When Ga₃In₂YSc₃Sb₉ (space group P31m) is calculated with vdW-DF, the D(E) averaged from about 0.4 eV below to about 0.4 eV above EF is 0.533 states/eV per atom. When Pd₂FeCrP₂ (space group P6̄2m) (with the lattice vectors of CrFeNi₂P₂) is calculated with DFT-PBEsol, the D(E) averaged from about 0.4 eV below to about 0.4 eV above EF is 0.713 states/eV per atom, the spin polarisation of the electronic states near the Fermi level is -20.14 % and the largest local magnetic moment (spin contribution) is 1.665 Bohr magnetons. When Sn₂CoAu (space group R3) is calculated with DFT-PBE, the D(E) averaged from about 0.4 eV below to about 0.4 eV above EF is 0.619 states/eV per atom. We ran DFT-PBE on ZrTiGe2S8 (space group Immm) and found that its D(E) averaged from about 0.4 eV below to about 0.4 eV above EF is 0.216 states/eV per atom. We ran DFT-PBE on ZnFe₅O₈ (space group F4̄3m) (ε = +2.4% along [110], all other strain components zero) (remark: doubtful) and found that its D(E) averaged from about 0.4 eV below to about 0.4 eV above EF is 0.495 states/eV per atom and its spin polarisation of the electronic states near the Fermi level is -45.37 %. When polarite (PdBi) (ε = +1.5% along [100], all other strain components zero) is calculated with DFT-PBE, the D(E) averaged from about 0.4 eV below to about 0.4 eV above EF is 0.476 states/eV per atom, the strain energy is 1.661 meV per atom and the uniaxial stress (tension positive) is 1.611 GPa. When TiCo₂RuSi₈ (space group Pmmm) (with the lattice vectors of RuCo₂NiSi₈) is calculated with DFT (LDA), the D(E) averaged from about 0.4 eV below to about 0.4 eV above EF is 0.499 states/eV per atom. When Sr3Zr2RuO9 (space group P4/mmm) is calculated with DFT-PBEsol, the D(E) averaged from about 0.4 eV below to about 0.4 eV above EF is 0.224 states/eV per atom, the spin polarisation of the electronic states near the Fermi level is -10.66 % and the largest local magnetic moment (spin contribution) is 0.976 Bohr magnetons. When Co₆TaGe₆ (space group P6/mmm) (ε = +2% along [11̄00], all other strain components zero) is calculated with DFT-PBE, the D(E) averaged from about 0.4 eV below to about 0.4 eV above EF is 0.796 states/eV per atom, the strain energy is 4.623 meV per atom and the uniaxial stress (tension positive) is 5.657 GPa. When Fe₄MnB₂P (space group I4/mcm) ((100) in-plane biaxial strain of -1.5%) is calculated with DFT-PBEsol, the D(E) averaged from about 0.4 eV below to about 0.4 eV above EF is 0.870 states/eV per atom, the spin polarisation of the electronic states near the Fermi level is -23.42 %, the largest local magnetic moment (spin contribution) is 1.822 Bohr magnetons, the strain energy is 4.861 meV per atom and the average in-plane normal stress (+ tensile, − compressive) is -5.387 GPa. We ran rSCAN on Ti4W3IrSi8 (space group Pm) (at 12 GPa) (remark: doubtful: it relaxed to a cell whose proportions differ from the given one's by over 8%) and found that its D(E) averaged from about 0.4 eV below to about 0.4 eV above EF is 0.551 states/eV per atom. We ran DFT (LDA) on MnFePtNi (space group P4mm) (-1.5% biaxial strain in the (100) plane) and found that its D(E) averaged from about 0.4 eV below to about 0.4 eV above EF is 1.029 states/eV per atom, its largest local magnetic moment (spin contribution) is 2.741 Bohr magnetons, its strain energy is 7.891 meV per atom and its average in-plane normal stress (+ tensile, − compressive) is -7.013 GPa. We ran r²SCAN+D3(BJ) on Zn₆As₃BrCl₂ (space group P31m) (with the lattice vectors of Zn₆P₃BrCl₂) and found that its D(E) averaged from about 0.4 eV below to about 0.4 eV above EF is 0.075 states/eV per atom. When Cu6SeS5 (space group P3m1) is calculated with r²SCAN+SOC, the D(E) averaged from about 0.4 eV below to about 0.4 eV above EF is 0.326 states/eV per atom. We ran DFT (LDA) on Hf2Zr2Se5Te3 (space group Pm) (+2.4% biaxial strain in the (100) plane) and found that its D(E) averaged from about 0.4 eV below to about 0.4 eV above EF is 0.220 states/eV per atom. We ran DFT-PBE on Al₂Cu₆Nb₃Ti (space group P3̄m1) (with the lattice vectors of TiNb₃Ru₆Al₂) and found that its D(E) averaged from about 0.4 eV below to about 0.4 eV above EF is 0.768 states/eV per atom.